DFT results

| compound | symmetry | system | functional | remark | result |
|---|---|---|---|---|---|
| Zr3TiN | R-3m | Se substituting for N, 1 in 7 | r2SCAN | - | substitution energy 3.1 eV |
| 2H-VSe$_{2}$ | - | - | rev-vdW-DF2+SOC | - | magnetic moment 0.3 μB/atom |
| Ga$_{2}$S$_{2}$Te | No. 109 | Li atom occupying a Ga lattice site (LiGa), 1 in 12 | HSE06 | - | theoretical widest band gap in the vicinity of the Fermi level 1.591 eV; theoretical energy of the lowest unoccupied state relative to the highest occupied state 1.591 eV |
| Ca$_{2}$AgGa$_{5}$ | No. 11 | - | HSE06 | - | DOS near E$_{F}$ (about ±0.4 eV) 0.251 states/eV per atom |
| Ca$_{6}$LaTe$_{8}$ | No. 139 | neutral vacancy on the Te sublattice (VTe) (6-fold site), 30-atom cell, from the pure elements | PET-OMAD-S (machine-learned potential) | - | E$_{form}$ 1.9 eV |
| SnGe3 | R-3m | neutral Sn-on-Ge antisite (site 3 of 3), 32-atom cell | r2SCAN | - | DOS near E$_{F}$ (about ±0.4 eV) 0.060 states/eV per atom |
| SmRh2 | Fd-3m | Cu substituting for Rh, 25% Cu | LDA+U | doubtful: the cells may be in different spin or electronic states, so their differences needn't come from the stated change | DOS near E$_{F}$ (about ±0.4 eV) 1.345 states/eV per atom; spin polarization near the Fermi level 56.26 %; total spin moment per cell 10.53 Bohr magnetons; maximum local spin moment 5.240 Bohr magnetons |
| Li$_{2}$AgMnCl$_{6}$ | No. 1 | Se atom occupying a Cl lattice site (SeCl) (site 5 of 6), 16.7% Se | AM05+U | doubtful: the moment doesn't fit the electron count, so bands are partly filled on this k-mesh | total spin moment per cell 4.825 Bohr magnetons; maximum local spin moment 4.216 Bohr magnetons |
| TaNiB | Cmcm | (001) surface, 7.6 Å film | WC | - | E$_{vac}$ − E$_{F}$ 4.5 eV |
| Ag2CrGaF8 | Cmmm | - | SCAN+rVV10 | - | maximum local spin moment 2.834 Bohr magnetons |
| Ag$_{2}$CdGeTe$_{4}$ | No. 82 | - | r2SCAN | - | unit-cell parameter a 6.428 Å; c-axis length 12.51 Å |
| Mg$_{2}$AuZn$_{3}$ | No. 166 | Cd atom occupying a Mg lattice site (CdMg), 1 in 8 | PBEsol | - | substitution energy 0.5 eV |
| double perovskite Sr$_{2}$LuBiO$_{6}$ | - | (010) slab, 8.9 Å film | HSE12s+SOC | doubtful: it includes the strain energy of another functional's geometry | surface energy σ 1.2 J/m^2 |
| Cd4AsSe2I | I-42m | (100) surface, 15.6 Å film | r2SCAN | - | conduction band minimum below the vacuum level 3.9 eV |
| Ti$_{2}$Pt$_{3}$S$_{5}$Se$_{5}$ | No. 8 | - | rVV10 | - | V/N 21 Å3/atom |
| ScAg2Zn | P4mm | - | PET-OMAD-S (machine-learned potential) | - | lowest zone-center optical phonon frequency (negative if imaginary) 117.5 1/cm |